First-principles data

DFT-LDA run on SrCuSeF (No. 129), ε_biax = +0.75% in the (001) plane finished: electron effective mass = 0.22 electron masses
r2SCAN meta-GGA run on MoRhCo (No. 11) finished: density of states within about 0.2 eV of the Fermi level = 0.938 states/eV per atom
DFT (PBEsol) run on Al2PAs (R3m), -0.8% biaxial strain in the (10-10) plane finished: calculated band gap = 1.18 eV
SevenNet-0+D3(BJ) (machine-learned potential) run on SiO2 (P21/c), -3% biaxial strain in the (001) plane (remark: doubtful) finished: energy relative to the unstrained cell = 4.492 meV/atom, mean in-plane stress, positive in tension = -1.665 GPa
MACE-MPA-0 (machine-learned potential) run on Fe3Pt12Al (No. 123), ε_biax = +2.25% in the (001) plane finished: volume = 15.3 Å³ per atom
PET-OMat-S (machine-learned potential) run on MnTa2Se4 (No. 12) finished: bulk modulus = 67 GPa
TASK run on Au2Bi2O2SSe (No. 99) finished: hole mass (harmonic mean over directions) = 0.416 m_e
r²SCAN+D3(BJ) run on AgAuS2 (No. 12), ε_biax = +2.25% in the (010) plane finished: reflectance at 589 nm = 41.36 %, refractive index at 589 nm = 3.023, extinction coefficient at 589 nm = 2.106, refractive index at 193 nm = 1.869, extinction coefficient at 193 nm = 2.054
SevenNet-l3i5 (machine-learned potential) run on Zr4Te3Se5 (Pm) finished: volume = 28.4 Å³ per atom
DFT (PBEsol) run on RbGeCl3 (No. 63) finished: longitudinal speed of sound in a polycrystal = 3.604 km/s, transverse speed of sound in a polycrystal = 1.933 km/s, elastic Debye temperature = 215.3 K
HSE06 hybrid DFT run on Ag3InP2O8 (C2/m), +3% biaxial strain in the (001) plane finished: calculated smallest direct gap = 3.243 eV, hole mass (harmonic mean over directions) = 2.126 m_e, energy relative to the unstrained cell = 7.296 meV/atom, mean in-plane stress, positive in tension = 3.294 GPa
DFT (PBEsol) run on Al8N7As (Fmm2) finished: bulk modulus = 171 GPa